Calculations on the (010) surface plane of InSrClBr2 (P21/m, no. 11) (14.1 Å film) with PET-OMAD-S (machine-learned potential) yield an E_surf of 0.20 J m-2.
With DFT (PBEsol), we obtain for GaMo2C (R3m, no. 160) a DOS near E_F (about ±0.4 eV) of 0.557 states/eV per atom.
Calculations on Ru4NbY3 (P4/mmm, no. 123) with HISS yield a DOS near E_F (about ±0.2 eV) of 0.292 states/eV per atom.
With HISS+SOC, we obtain for Cd2BaCs2Se4 (C2/m, no. 12) a calculated electronic band gap of 2.59 eV.
Calculations on the (11-20) surface plane of AlCdSbS (R3m, no. 160) (10.6 Å film) with hybrid DFT (HSE06) yield a calculated electronic band gap of 1.84 eV.
Calculations on phosphorus incorporated on the oxygen sublattice (site 2 of 3) in Li2CsH3O3 (P21/m, no. 11) (4.17% P) with hybrid DFT (HSE06) yield a unit-cell edge length a of 7.226 Å, a b lattice parameter of 5.237 Å, a unit-cell edge length c of 6.491 Å, an average nearest-neighbor distance at the doped site of 1.418 Å and a lattice volume change on a per-atom basis of 7.947 %.
With hybrid DFT (HSE06), we obtain for gallium incorporated on the germanium sublattice in LaGe (Pnma, no. 62) (25% Ga) a DOS near E_F (about ±0.4 eV) of 0.660 states/eV per atom.
With DFT (PBEsol), we obtain for CoFe4Zr5 (P4/mmm, no. 123) a frequency of the lowest Γ-point optical mode (negative values denote imaginary frequencies) of 49.66 1/cm.
With DFT (r2SCAN), we obtain for the (10-10) surface plane of Sn2AgPd2 (P-3m1, no. 164) (11.8 Å film) an E_surf of 1.19 J m-2.
Calculations on the (0001) surface plane of Rh3Ta (P63/mmc, no. 194) (6.6 Å film) with HISS yield a calculated electronic band gap of 0.00 eV.
With DFT (PBEsol), we obtain for a neutral zinc-on-lanthanum antisite in Zn4LaMg8 (I4/mmm, no. 139) (52-atom cell) a DOS near E_F (about ±0.4 eV) of 0.392 states/eV per atom.
With HISS, we obtain for Sb substituting for Cd (site 2 of 2) in Mg3Cd3Zn2Se8 (P-4) (1 in 6) (remark: doubtful) a calculated max. energy gap near E_F of 0.642 eV, a net spin magnetisation per cell of 0.250 μ_B and a largest local magnetic moment (spin contribution) of 0.083 μ_B.
Calculations on B2 CoAl (Pm-3m) with DFT (LDA) yield a DOS near E_F (about ±0.4 eV) of 0.501 states/eV per atom.
Calculations on VHf6Sb2 (P-62m, no. 189) with DFT (PBEsol) yield a bulk modulus B of 122 GPa.
Calculations on the (100) surface plane of Sn2Co4YGe4 (I-42m, no. 121) (9.8 Å film) with DFT (r2SCAN) yield a mean nearest-neighbour (NN) spacing of 2.383 Å, an extent of the slab's atomic coordinates along the surface normal of 8.809 Å and a shortest interatomic distance of 2.249 Å.
With hybrid DFT (HSE06), we obtain for nitrogen incorporated on the oxygen sublattice in inverse perovskite Ba3SiO (1 in 8) (remark: doubtful: it includes the strain energy of another functional's geometry) a ΔE_sub of 4.58 eV.